DFT results

compound; case; method; remark; result
amorphous HfO2 surface bearing 6.7 OH groups per nm²; "reaction [C4H9S]* + HfCp(OMe)3 → OMe* + [C4H9S]Hf(C5H5)(OMe)2 (HfCp(OMe)3 = (cyclopentadienyl)trimethoxohafnium) at a full inhibitor layer of butanethiol (bound by BuSH + OH* → C4H9S* + H2O; 3.3 per nm²), 10 Pa gas pressure, 1.19 nm² cell"; transition-state theory on HSE06-D3(BJ)//r2SCAN+rVV10; "not checked against measurements; from a constrained structure, not a true saddle; one patch of a glass that a learned potential made; with estimated vibrations"; "Arrhenius activation energy of the reaction from the adsorbed state (250 °C) 0.33 eV; log10 of the rate constant of the reaction from the adsorbed state in s⁻¹ (250 °C) 4.1; log10 of the reaction probability per collision (250 °C) -7.9"
bare TiN(100); "reaction C8H11O2Si* + H2 → C8H12O2Si + H* at a full inhibitor layer of trimethoxy(phenyl)silane (bound by SiPh(OMe)3 → SiC8H11O2* + CH3O*; 1.1 per nm²), 1.78 nm² cell, gas at 10 Pa"; transition-state theory on r2SCAN+rVV10; "this method missed its lab check on layers' densities and losses; its electronic state is in doubt; other bonds change too"; "Arrhenius activation energy of the reaction from the adsorbed state (250 °C) 2.21 eV; log10 of the prefactor of the reaction from the adsorbed state in s⁻¹ (250 °C) 11.1; log10 of the rate constant of the reaction from the adsorbed state in s⁻¹ (250 °C) -10.2; log10 of the reverse rate constant in s⁻¹ (250 °C) 6.7; Arrhenius activation energy of desorption of the gaseous product (250 °C) 0.96 eV; log10 of the prefactor of desorption of the gaseous product in s⁻¹ (250 °C) 20.7"
clean (110) surface of tungsten; "reaction C7H18NSi* + H2O → SiMe3(NEt2) + OH* at a full inhibitor layer of (diethylamino)trimethylsilane (bound by SiMe3(NEt2) → SiC7H18N* + ½ H2; 2.0 per nm²), 10 Pa gas pressure, 1.48 nm² cell"; transition-state theory on optB88-vdW//r2SCAN+rVV10; r2SCAN+rVV10 missed its lab check on layers' densities and losses; "Arrhenius activation energy of the reaction from the adsorbed state (250 °C) 0.85 eV; log10 of the rate constant of the reaction from the adsorbed state in s⁻¹ (250 °C) 4.9; log10 of the reverse rate constant in s⁻¹ (250 °C) -5.8; Arrhenius activation energy of desorption of the gaseous product (250 °C) 0.98 eV; log10 of the rate constant of desorption of the gaseous product in s⁻¹ (250 °C) 8.6; log10 of the reaction probability per collision (250 °C) -9.2"
bare Ru(0001); "reaction HfCp2Me2 → C12H15Hf* + H* (by C-H scission; HfCp2Me2 = bis(cyclopentadienyl)dimethylhafnium) at a full inhibitor layer of aniline (bound by aniline → C6H6N* + ½ H2; 1.9 per nm²), 1.57 nm² cell, gas at 10 Pa"; transition-state theory on optB88-vdW//r2SCAN+rVV10; "not checked against measurements; with estimated vibrations"; "Arrhenius activation energy of the reaction from the adsorbed state (250 °C) 0.30 eV; log10 of the rate constant of the reaction from the adsorbed state in s⁻¹ (250 °C) 7.6; log10 of the reverse rate constant in s⁻¹ (250 °C) 5.5; log10 of the reaction probability per collision (250 °C) -2.2"
bare TaN(100) (cubic, distorted); "reaction EtOH → OEt* + H* (by O-H scission, with the H going to the surface's N; EtOH = ethanol), 10 Pa gas pressure, 1.54 nm² cell"; transition-state theory on rev-vdW-DF2//r2SCAN+rVV10; "this method missed its lab check on sticking probabilities; a structure isn't fully relaxed; its electronic state is in doubt; the ideal slab's distortion is peculiar to this cell"; "Arrhenius activation energy of the reaction from the adsorbed state (250 °C) 0.16 eV; log10 of the rate constant of the reaction from the adsorbed state in s⁻¹ (250 °C) 11.2; log10 of the reverse rate constant in s⁻¹ (250 °C) 6.1; log10 of the forward rate per site in s⁻¹, ignoring the reverse reaction (250 °C) 4.5"
non-crystalline Si3N4 with 4.3 surface NH2 and 4.3 surface NH per square nanometer; "reaction N-H* + Hf(NMe2)4 → N-Hf(NMe2)3* + HNMe2 (Hf(NMe2)4 = tetrakis(dimethylamido)hafnium) at a full inhibitor layer of phenol (bound by phenol → C6H5O* + H*; 1.7 per nm²), less one molecule per cell,, 10 Pa gas pressure, 1.16 nm² cell"; transition-state theory on HSE06-D3(BJ)//r2SCAN+rVV10; "not checked against measurements; its edge-sharing tetrahedra may be unusually reactive; one patch of a glass that a learned potential made; the slab has a lower form; with estimated vibrations"; "Arrhenius activation energy of the reaction from the adsorbed state (250 °C) 0.41 eV; log10 of the rate constant of the reaction from the adsorbed state in s⁻¹ (250 °C) 9.2; log10 of the reverse rate constant in s⁻¹ (250 °C) 8.9; log10 of the reaction probability per collision (250 °C) -2.0"
bare Cu(111); "reaction Ta(NtBu)(NMe2)3 → C10H26N4Ta* + H* (by C-H scission; Ta(NtBu)(NMe2)3 = (tert-butylimido)tris(dimethylamido)tantalum), 1.48 nm² cell, gas at 10 Pa"; transition-state theory on rev-vdW-DF2//r2SCAN+rVV10; this method missed its lab check on sticking probabilities; "Arrhenius activation energy of the reaction from the adsorbed state (250 °C) 0.82 eV; log10 of the rate constant of the reaction from the adsorbed state in s⁻¹ (250 °C) 6.2; log10 of the reverse rate constant in s⁻¹ (250 °C) 9.1; log10 of the reaction probability per collision (250 °C) -3.8"
amorphous MoO3 with 4.1 OH per nm² (a model of molybdenum's native oxide); "reaction C4H9S* + H2 → BuSH + H* at a full inhibitor layer of butanethiol (bound by BuSH + OH* → C4H9S* + H2O; 4.1 per nm²), 1.46 nm² cell, gas at 10 Pa"; transition-state theory on HSE06-D3(BJ)//r2SCAN+rVV10; "r2SCAN+rVV10 missed its lab check on layers' densities and losses; a lower path may exist; one patch of a glass that a learned potential made"; "Arrhenius activation energy of the reaction from the adsorbed state (250 °C) 1.41 eV; log10 of the rate constant of the reaction from the adsorbed state in s⁻¹ (250 °C) -3.1; log10 of the reverse rate constant in s⁻¹ (250 °C) 10.6; log10 of the reaction probability per collision (250 °C) -16.1"
clean (110) surface of molybdenum; "reaction [C3H4F3S]* + MoCl5 → Cl* + [C3H4F3S]MoCl4 at a full inhibitor layer of CF3C2H4SH (bound by CF3C2H4SH → C3H4SF3* + ½ H2; 5.9 per nm²), 10 Pa gas pressure, 1.54 nm² cell"; transition-state theory on r2SCAN+rVV10; "not checked against measurements; a structure isn't fully relaxed; from a constrained structure, not a true saddle; the top may be a constrained point on the way into the layer; with estimated vibrations"; "Arrhenius activation energy of the reaction from the adsorbed state (400 °C) 4.54 eV; log10 of the rate constant of the reaction from the adsorbed state in s⁻¹ (400 °C) -21.6; log10 of the reaction probability per collision (400 °C) -35.7"
amorphous SiO2 surface bearing 4.1 OH groups per nm²; "reaction C2F3O2* + H2 → CF3COOH + H* at a full inhibitor layer of CF3COOH (bound by CF3COOH + OH* → C2O2F3* + H2O; 3.4 per nm²), 10 Pa gas pressure, 1.45 nm² cell"; transition-state theory on ωB97M-V//r2SCAN+rVV10; "r2SCAN+rVV10 missed its lab check on layers' densities and losses; one patch of a glass that a learned potential made; the slab has a lower form"; "Arrhenius activation energy of the reaction from the adsorbed state (250 °C) 2.10 eV; log10 of the rate constant of the reaction from the adsorbed state in s⁻¹ (250 °C) -10.7; log10 of the reverse rate constant in s⁻¹ (250 °C) -1.0; log10 of the reaction probability per collision (250 °C) -23.1"
NH2/H-terminated Si(100)-(2×1) (one of each per dimer, all NH2 on the same side of the dimer row); reaction N-H* + RuCp2 → N-Ru(C5H5)* + CpH (RuCp2 = bis(cyclopentadienyl)ruthenium), 10 Pa gas pressure, 1.18 nm² cell; transition-state theory on ωB97M-V//r2SCAN+rVV10; "r2SCAN+rVV10 missed its lab check on sticking probabilities; a higher saddle may lie on the way; with estimated vibrations"; "Arrhenius activation energy of the reaction from the adsorbed state (250 °C) 2.69 eV; log10 of the rate constant of the reaction from the adsorbed state in s⁻¹ (250 °C) -12.4; log10 of the reverse rate constant in s⁻¹ (250 °C) 7.1; log10 of the reaction probability per collision (250 °C) -22.8"
amorphous TiO2 with 4.1 OH per nm² after the reaction O-H* + MoO2(acac)2 → O-MoO2(acac)* + Hacac; reaction MoO2(acac)* + H2 → MoHO2* + Hacac, 10 Pa gas pressure, 1.46 nm² cell; transition-state theory on r2SCAN+rVV10; "not checked against measurements; a higher saddle may lie on the way; one patch of a glass that a learned potential made; the precursor's own reaction is doubtful"; "Arrhenius activation energy of the reaction from the adsorbed state (250 °C) 1.60 eV; log10 of the prefactor of the reaction from the adsorbed state in s⁻¹ (250 °C) 11.8; log10 of the rate constant of the reaction from the adsorbed state in s⁻¹ (250 °C) -3.7; log10 of the reverse rate constant in s⁻¹ (250 °C) 7.1; log10 of the reaction probability per collision (250 °C) -17.7"
bare Ge(100) slab with buckled Ge–Ge dimers in p(2×2) periodicity; reaction Si2H6 → SiH2(SiH3)* + H*, 10 Pa gas pressure, 1.28 nm² cell; transition-state theory on rev-vdW-DF2//r2SCAN+rVV10; "this method missed its lab check on sticking probabilities; a lower path may exist"; "Arrhenius activation energy of the reaction from the adsorbed state (250 °C) 0.47 eV; log10 of the rate constant of the reaction from the adsorbed state in s⁻¹ (250 °C) 6.8; log10 of the reverse rate constant in s⁻¹ (250 °C) 0.7; log10 of the forward rate per site in s⁻¹, ignoring the reverse reaction (250 °C) -0.6"
clean (0001) surface of cobalt; reaction Ru(PhEt)(Et-chd) → Ru(PhEt)* + Et-chd* (Ru(PhEt)(Et-chd) = (1-ethyl-1,4-cyclohexadiene)(ethylbenzene)ruthenium), 10 Pa gas pressure, 1.47 nm² cell; transition-state theory on r2SCAN+rVV10; "this method missed its lab check on sticking probabilities; from a constrained structure, not a true saddle; the adsorbed molecule has a nearly broken bond; with estimated vibrations"; "Arrhenius activation energy of the reaction from the adsorbed state (250 °C) 1.09 eV; log10 of the prefactor of the reaction from the adsorbed state in s⁻¹ (250 °C) 14.7; log10 of the rate constant of the reaction from the adsorbed state in s⁻¹ (250 °C) 4.2"
bare noncrystalline Al2O3; "reaction [C6H6N]* + Ru(tmm)(CO)3 → [C6H6N]Ru(tmm)(CO)2* + CO (Ru(tmm)(CO)3 = tricarbonyl(trimethylenemethane)ruthenium) at a full inhibitor layer of aniline (bound by aniline → C6H6N* + H*; 2.7 per nm²), 10 Pa gas pressure, 1.11 nm² cell"; transition-state theory on r2SCAN+rVV10; "not checked against measurements; an unconfirmed saddle; one patch of a glass that a learned potential made; with estimated vibrations"; "Arrhenius activation energy of the reaction from the adsorbed state (250 °C) 2.19 eV; log10 of the prefactor of the reaction from the adsorbed state in s⁻¹ (250 °C) 14.1; log10 of the rate constant of the reaction from the adsorbed state in s⁻¹ (250 °C) -7.0; log10 of the reverse rate constant in s⁻¹ (250 °C) 7.5; log10 of the reaction probability per collision (250 °C) -16.2"